amorphous InGaZnO4 (cooled at 3 K/ps), In atom (neighbours O at 2.09, 2.14, 2.16, 2.21, 2.22 and 2.22 Å; nearest metal Ga at 3.00 Å), defect-free, quenched sample 8; LAK ΔSCF on r2SCAN geometries (remark: not checked against measurements; a learned potential made the glass); In 3d XPS binding energy shift vs. the mean over In atoms in the defect-free film: -0.36 eV
amorphous In-Ga-Zn-O (In:Ga:Zn = 4:1:1), In atom (neighbours O at 2.05, 2.09, 2.14 and 2.20 Å; H at 1.85 Å; nearest metal In at 3.08 Å; 1.85 Å from the defect) at interstitial H (charge -1; as H on metal; nearest metals In at 1.9 Å, In at 2.1 Å, In at 2.9 Å, In at 3.0 Å and Zn at 3.4 Å); LAK ΔSCF on r2SCAN geometries (remark: not checked against measurements; a learned potential made the glass; usually not the lowest form at this charge; without the cell's charged background, about 0.2 eV higher per unit of positive charge); In 3d XPS binding energy shift vs. the mean over In atoms in the defect-free film: -0.09 eV
amorphous oxide of In and Ga in the atomic ratio 3:1, In atom (neighbours O at 2.00, 2.01, 2.13, 2.14 and 2.55 Å; nearest metal Ga at 3.24 Å; 3.0 Å from the defect) at an O vacancy (charge +2; the missing O was bonded to 4 In; nearest metals In at 2.3 Å, In at 2.3 Å, In at 2.5 Å, In at 3.0 Å and In at 3.2 Å); LAK ΔSCF on r2SCAN geometries (remark: not checked against measurements; a learned potential made the glass; includes a lasting rearrangement of the glass; without the cell's charged background, about 0.2 eV higher per unit of positive charge); In 3d XPS binding energy shift vs. the mean over In atoms in the defect-free film: 0.34 eV
a-In₂O₃, In atom (neighbours O at 2.11, 2.14, 2.14, 2.16 and 2.43 Å; H at 1.89 Å; nearest metal In at 3.23 Å; 1.89 Å from the defect) at interstitial H (charge -1; as H on metal; nearest metals In at 1.9 Å, In at 1.9 Å, In at 2.6 Å, In at 2.6 Å and In at 3.8 Å); r2SCAN ΔSCF (remark: not checked against measurements; a learned potential made the glass; usually not the lowest form at this charge; without the cell's charged background, about 0.2 eV higher per unit of positive charge); In 3d XPS binding energy shift vs. the mean over In atoms in the defect-free film: -0.28 eV
amorphous In-Ga-Zn-O (In:Ga:Zn = 4:2:3), In atom (with a share of the trapped electrons; neighbours O at 2.09, 2.27 and 2.37 Å; nearest metal Zn at 2.74 Å; 2.63 Å from the defect) at interstitial H (charge -1; as a hydroxyl; nearest metals Zn at 2.5 Å, Zn at 2.5 Å, In at 2.6 Å, In at 2.9 Å and In at 3.0 Å); HSE06 ΔSCF on r2SCAN geometries (remark: not checked against measurements; a learned potential made the glass; it may ionize in a larger cell; metals trap two of the electrons, and in HSE06 such forms are almost never as stable as charge +1; without the cell's charged background, about 0.2 eV higher per unit of positive charge); In 3d XPS binding energy shift vs. the mean over In atoms in the defect-free film: -0.44 eV
amorphous In-Ga-Zn-O (In:Ga:Zn = 2:1:2), metal atom (of those within 4 Å) whose 1s level changes most at interstitial H (charge +1); HSE06 ΔSCF on r2SCAN geometries (remark: not checked against measurements; a learned potential made the glass; without the cell's charged background, about 0.2 eV higher per unit of positive charge; some sites include a lasting rearrangement of the glass); mean In 3d core-level binding-energy shift over 6 In sites (relative to the In mean in the defect-free film): 0.24 eV; lowest In 3d binding energy shift among 6 In sites with respect to the In average in the defect-free film: -0.10 eV; In 3d core-level shift (CLS) from the mean In 3d BE of the defect-free film, maximum across the 6 sites that are In: 0.43 eV; In 3d core-level shift (CLS) averaged over the 3 sites with 5 O as bonded neighbours and referenced to the mean In binding energy in the defect-free film: 0.37 eV; In 3d core-level shift (CLS) averaged over the 3 sites with 6 O as bonded neighbours and referenced to the mean In binding energy in the defect-free film: 0.11 eV
Al₂O₃ film on the In₀.₅Ga₀.₅As(110) substrate, In atom (bonded to 4 As at 2.61 to 2.62 Å; 7.1 Å into the In0.5Ga0.5As from the interface) in a stack; r2SCAN ΔSCF on HSE06 geometries (remark: atoms' shifts narrowly missed their lab check; one small model of the interface; the alloy is an ordered stand-in); In 3d CLS vs. mean BE inside In₀.₅Ga₀.₅As: 0.03 eV
amorphous In-Zn oxide (In:Zn = 5:1), metal with a share of the trapped electrons at interstitial H (charge -1; with two electrons trapped on metals); r2SCAN ΔSCF (remark: not checked against measurements; a learned potential made the glass; without the cell's charged background, about 0.2 eV higher per unit of positive charge; most sites may ionize in a larger cell; most sites include a lasting rearrangement of the glass; most sites are probably less stable than at charge +1); mean In 3d core-level binding-energy shift over 13 In sites (relative to the In mean in the defect-free film): -0.37 eV; lowest In 3d binding energy shift among 13 In sites with respect to the In average in the defect-free film: -0.69 eV; In 3d core-level shift (CLS) from the mean In 3d BE of the defect-free film, maximum across the 13 sites that are In: -0.08 eV; In 3d core-level shift (CLS) averaged over the 4 sites with 3 O as bonded neighbours and referenced to the mean In binding energy in the defect-free film: -0.31 eV; In 3d core-level shift (CLS) averaged over the 3 sites with 4 O as bonded neighbours and referenced to the mean In binding energy in the defect-free film: -0.49 eV; In 3d core-level shift (CLS) averaged over the 6 sites with 5 O as bonded neighbours and referenced to the mean In binding energy in the defect-free film: -0.35 eV
amorphous oxide of In and Ga in the atomic ratio 1:1, In atom (with a share of the trapped electrons; neighbours O at 2.09, 2.13, 2.19 and 2.26 Å; nearest metal Ga at 3.01 Å; 1.82 Å from the defect) at an O vacancy (charge 0; the missing O was bonded to 3 In and 1 Ga; nearest metals Ga at 1.8 Å, In at 1.8 Å, In at 2.2 Å, In at 2.5 Å and Ga at 3.3 Å); HSE06 ΔSCF on r2SCAN geometries (remark: not checked against measurements; a learned potential made the glass); In 3d XPS binding energy shift vs. the mean over In atoms in the defect-free film: -0.38 eV